{"formula": "bare (111)-oriented copper surface", "case": "C atom (bonded to H, N and 2 C; one of 2 alike) of intact adsorbed (di-sec-butylamino)silane, coverage 1.14 per nm²", "xc": "PBEsol ΔSCF on r2SCAN+rVV10 geometries", "remark": "its lab check passed, but had no case like this; the hole is probably overscreened in this small cell", "C 1s binding energy (referenced to the Fermi level, calibrated to one measured line) [eV]": 285.65}
{"formula": "elementary step SiH3N(CH3)2* → SiH2N(CH3)2* + H* on the Si termination of TaSi2(10-12) at 7.9 nm⁻² Cl precoverage", "case": "1.53 nm² cell", "xc": "RPBE//rev-vdW-DF2", "remark": "the layer has a lower arrangement that the search missed; the surface itself rearranges; the layer rearranges into a higher form than its reference, and a lower one may exist; may include a further rebuilding of the surface", "ΔEa,app (covered − clean), with gas-phase reference states [eV]": 1.69}
{"formula": "bare (111)-oriented nickel surface", "case": "ordered monolayer of the carboxylic acid C7H5F9O2 (R-COOH → RCOO* + ½ H2, R = 1H,1H,2H,2H-perfluorohexyl), 2.4 molecules per nm², 1 per cell", "xc": "rev-vdW-DF2", "remark": "this kind of calculation missed its lab check; such changes were mostly too negative", "change in work function after coating (Δφ) [eV]": 0.30}
{"formula": "GaN (10-10) face with all top gallium sites singly occupied by NH2 and all top nitrogen sites singly occupied by hydrogen", "case": "surface N atom (bonded to 2 H, and to O of the adsorbate; donating an H bond to N; 1.8 Å above the adsorbate-free surface's top heavy atom) beside reacted O3 (split into H2NO (with NH2 from the slab, with no bond to the surface) and O2 (on Ga)), coverage 1.01 per nm²", "xc": "PBEsol ΔSCF on r2SCAN+rVV10 geometries", "remark": "its lab check passed, but had no case like this; other products may be lower; less sure, as electrons probably drifted into a level that the hole pulls down", "binding energy Eb of the nitrogen 1s level with respect to the vacuum level of the surface without adsorbates (calibrated to one measured line) [eV]": 404.73, "N 1s binding energy shift relative to the substrate peak [eV]": 3.50}
{"formula": "a-InGaZnO4, bare surface", "case": "loss peak (mostly the antisymmetric C-H stretch of CH3 bonded to Al) in the infrared difference spectrum (after less before, reacting groups only, field normal to the surface, 20 cm-1 line width) of the step AlMe2* → AlMe* + Me* (earlier: AlMe3 monomer dissociates at its bond to Me), 1.2 nm² cell", "xc": "r2SCAN+rVV10", "remark": "such values missed their lab check in r2SCAN+rVV10; one small patch, and a learned potential made the glass; the product may have lower forms", "harmonic frequency ω [cm^-1]": 3069}
{"formula": "diamond cubic Si", "sg": "Fd-3m", "case": "Sn on Si's site next to interstitial Cr, charge +1, spin 5/2, about C2v symmetry, nucleus: Si with 4 Si at 2.35 to 2.42 Å and 1 Cr at 2.74 Å, 2.74 Å from the atom with the most spin", "xc": "r2SCAN on HSE06 geometries", "Voronoi spin population of the atom [electrons]": 0.059}
{"formula": "baddeleyite-type hafnia", "case": "defect pair of a copper interstitial defect and nitrogen incorporated on the oxygen sublattice, charge -1, spin 1/2, on the O site with 4 Hf at a mean 2.20 Å, about C1 symmetry, nucleus: O with 4 Hf at 2.06 to 2.34 Å and 1 Cu at 2.24 Å, 2.24 Å from the atom with the most spin", "xc": "hybrid DFT (HSE06)", "remark": "this charge is never the stable one", "p-projected spin magnetization within the atom's PAW sphere [electrons]": 0.041}
{"formula": "Ti2AlC", "sg": "P63/mmc", "case": "migration of the argon interstitial, on the way Ar takes a site of Al and pushes that atom out, in the slowest direction, along [001]", "xc": "RPBE + harmonic transition-state theory on rescaled r2SCAN geometries and vibrations", "remark": "not checked against measurements; one hop wasn't confirmed by a DFT saddle, so a barrier may be higher; a lower path may have been missed; most of the impurity would be trapped at vacancies, so a measured diffusivity would be lower", "common logarithm of the diffusion constant in m² s⁻¹ at 100 °C": -81.0, "common logarithm of the diffusion constant in m² s⁻¹ at 400 °C": -47.2, "common logarithm of the diffusion constant in m² s⁻¹ at 800 °C": -31.6, "activation energy for diffusion from the Arrhenius slope at 400 °C [eV]": 5.61, "base-10 logarithm of the Arrhenius prefactor for diffusion in m²/s at 400 °C": -5.2}
{"formula": "amorphous In-Zn oxide (In:Zn = 1:1)", "case": "O atom (bonded to 2 In and 2 Zn at 2.03 to 2.20 Å), defect-free, quenched sample 7", "xc": "HSE06 on r2SCAN geometries", "remark": "such values missed their lab check; a learned potential made the glass", "C_Q (e²qQ/h) of ¹⁷O [MHz]": -2.85}
{"formula": "SiH2I2* → SiH2I* + I* on tetragonal WSi2(112), Si-terminated, 4.0 N(CH3)2 nm⁻² precoverage", "case": "1.24 nm² cell", "xc": "RPBE//rev-vdW-DF2", "remark": "not checked against measurements", "reaction energy with each species adsorbed separately [eV]": 0.18}
{"formula": "zircon-type hafnium orthosilicate", "case": "defect pair of phosphorus incorporated on the silicon sublattice and fluorine incorporated on the oxygen sublattice, in its lowest form at each charge", "xc": "DD-r2SCAN", "remark": "not checked against measurements", "min eig(Pij), elastic dipole tensor, q = -4, EF − E_VBM = 0 (positive for expansion) [eV]": 17.9, "P2 (principal elastic dipole components ordered P1 ≤ P2 ≤ P3, positive = expansive), q = -4, EF = E_VBM [eV]": 26.8, "largest principal elastic dipole component, q = -4, Fermi level referenced to and set at the VBM (positive sign for lattice dilation) [eV]": 36.7}
{"formula": "wurtzite AlN", "sg": "P63mc", "case": "Ga on Al's site next to S on N's site, in its lowest form at each charge", "xc": "DD-r2SCAN", "remark": "not checked against measurements", "relaxation volume at charge -1, Fermi level at the top of the valence band [Å^3]": 19.7, "Ω_rel for q = -1 with EF at the conduction-band minimum [Å^3]": 12.6, "gradient of formation energy against tensile biaxial strain, (001) plane, charge -1, p-type limit (EF at VBM) [meV/%]": -435, "strain derivative of the defect formation energy for uniaxial stress along [100] (tensile strain positive), charge state -1, EF at the VBM, minimum over defect orientations [meV/%]": -155, "formation energy change per unit tensile strain under [100] uniaxial stress, highest value over orientations, q = -1, EF at the valence band maximum [meV/%]": -154}
{"formula": "CaF2", "sg": "Fm-3m", "case": "Y on Ca's site next to a vacancy of Ca, in its lowest form at each charge", "xc": "hybrid DFT (HSE06)", "remark": "not checked against measurements", "relaxation volume at charge -1, Fermi level at the top of the valence band [Å^3]": 11.0, "Ω_rel for q = -1 with EF at the conduction-band minimum [Å^3]": -1.2, "(dE_f/dε_∥)_min over orientations, (001) biaxial strain, tension positive, q = -1, EF = E_VBM [meV/%]": -90, "max. slope of formation energy vs. (001) biaxial tensile strain across orientational variants of the defect, q = -1, EF = VBM [meV/%]": -82, "strain derivative of the defect formation energy for uniaxial stress along [110] (tensile strain positive), charge state -1, EF at the VBM, minimum over defect orientations [meV/%]": -28, "formation energy change per unit tensile strain under [110] uniaxial stress, highest value over orientations, q = -1, EF at the valence band maximum [meV/%]": -19}
{"formula": "m-zirconium dioxide", "case": "defect pair of niobium incorporated on the zirconium sublattice and gallium incorporated on the zirconium sublattice, charge -1, spin 1/2, about C1 symmetry, nucleus: Ga with 5 O at 1.93 to 2.09 Å, part of the defect, 3.15 Å from the atom with the most spin", "xc": "hybrid DFT (HSE06)", "Voronoi spin population of the atom [electrons]": 0.005, "spin-up minus spin-down s occupation in the atom's PAW sphere [electrons]": 0.005, "p-projected spin magnetization within the atom's PAW sphere [electrons]": 0.001}
{"formula": "BAs (F-43m) with S replacing 1.56% of the As atoms (5.7×10²⁰ cm⁻³)", "case": "periodic array of neutral dopants, at the undoped r2SCAN lattice, no spin-orbit coupling", "xc": "TASK on r2SCAN geometries", "remark": "not checked against measurements", "Fermi energy measured from the bottom of the conduction band in the dopant-free host with as many added electrons and a uniform neutralizing background [eV]": 0.205}
{"formula": "indium zinc oxide (amorphous, 1 In per 5 Zn)", "case": "O atom (bonded to 4 Zn; 3.49 Å from the defect) at an O vacancy (charge 0; the missing O was bonded to 1 In and 3 Zn; nearest metals Zn at 1.7 Å, In at 1.8 Å, Zn at 2.1 Å, Zn at 2.2 Å and Zn at 3.2 Å)", "xc": "DFT (r2SCAN)", "remark": "not checked against measurements; a learned potential made the glass; includes a lasting rearrangement of the glass; with the core hole its sign may differ", "initial-state chemical shift of the O 1s binding energy from its mean in the defect-free film [eV]": -0.23, "initial-state oxygen 1s core-electron binding energy minus that of the same atom without the defect [eV]": 0.10}
{"formula": "dissociation of an isolated WCl2Br3 molecule into WCl2Br2 and Br⁻ upon capture of a free electron", "xc": "CCSD(T)//ωB97X-D3(BJ)", "remark": "not checked against measurements; some of this molecule's thresholds have a large triples correction", "thermochemical threshold at 0 K [eV]": -1.21}
{"formula": "gallium zinc oxide (amorphous, 2 Ga per 1 Zn)", "case": "H atom (of a hydroxyl; nearest O at 0.993 and 1.68 Å; its O has Ga at 1.84 Å (which has 4 O), Ga at 1.92 Å (5 O)) at interstitial H (charge +1; as a hydroxyl; nearest metals Ga at 2.3 Å, Ga at 2.4 Å, Ga at 2.6 Å, Ga at 3.3 Å and Ga at 3.3 Å)", "xc": "DFT (r2SCAN)", "remark": "such values missed their lab check, which had only other elements; a learned potential made the glass", "C_Q (e²qQ/h) of ²H [MHz]": 0.209, "EFG asymmetry parameter η": 0.14}
{"formula": "CH3CH2C(ads) → CH3CHC(ads) + H(ads) on Al/Cu-terminated η2-CuAl(001) in the b < c < a axis setting", "xc": "r2SCAN+rVV10//rev-vdW-DF2", "remark": "the same calculation in rev-vdW-DF2 missed its lab check", "activation energy from the adsorbed reactant [eV]": 1.14}
{"formula": "amorphous oxide with a metal composition of In:Ga:Zn = 2:1:3", "case": "O atom (bonded to 2 In, 1 Ga and 1 Zn; to 2 In, 1 Ga and 2 Zn without the defect; 2.77 Å from the defect) at an O vacancy holding one H (charge -1; as H on metal; the missing O was bonded to 1 In and 2 Zn; nearest metals Zn at 1.2 Å, In at 1.8 Å, Zn at 2.0 Å, Zn at 3.2 Å and Zn at 3.3 Å)", "xc": "LAK on r2SCAN geometries", "remark": "such values missed their lab check; a learned potential made the glass; it may ionize in a larger cell; metals trap two of the electrons, and in HSE06 such forms are almost never as stable as charge +1", "C_Q (e²qQ/h) of ¹⁷O [MHz]": -1.24}
{"formula": "alpha-aluminum oxide", "case": "defect pair of carbon incorporated on the aluminum sublattice and carbon incorporated on the aluminum sublattice, charge -2, Ci symmetry, local vibrational mode: the 2nd highest of 5, shared by the defect's C and C", "xc": "HSE06 at r2SCAN's lattice", "remark": "its lab check passed, but had no case like this", "harmonic frequency ω [cm^-1]": 1498}
{"formula": "pristine monoclinic ZrO2(-111)", "case": "reaction Zr(SCH3)4* + 4 H* (on O) → Zr vacancy holding 4 H + Zr(SCH3)4(g) at a top Zr atom (originally bonded to 6 O), 1.33 nm² cell", "xc": "r2SCAN+rVV10", "remark": "not checked against measurements; a state may be metastable", "ΔE_des of the etch product [eV]": 5.02}
{"formula": "c-boron nitride", "case": "iron incorporated on the boron sublattice, charge 0, spin 5/2, about Td symmetry, nucleus: N with 4 B at 1.54 to 1.57 Å, 3.98 Å from the atom with the most spin, mean of 12 alike", "xc": "r2SCAN on HSE06 geometries", "¹⁴N quadrupole coupling constant e²qQ/h [MHz]": -0.33, "Voronoi spin population of the atom [electrons]": 0.014}
{"formula": "zinc blende silicon carbide", "case": "defect pair of a silicon-site vacancy and aluminum incorporated on the silicon sublattice, in the lowest form on its migration path", "xc": "DFT (r2SCAN)", "remark": "the pair may not be bound; not checked against measurements", "min eig(Pij), elastic dipole tensor, q = -1, EF − E_VBM = 0 (positive for expansion) [eV]": -18.0, "P2 (principal elastic dipole components ordered P1 ≤ P2 ≤ P3, positive = expansive), q = -1, EF = E_VBM [eV]": -17.7, "largest principal elastic dipole component, q = -1, Fermi level referenced to and set at the VBM (positive sign for lattice dilation) [eV]": 11.5}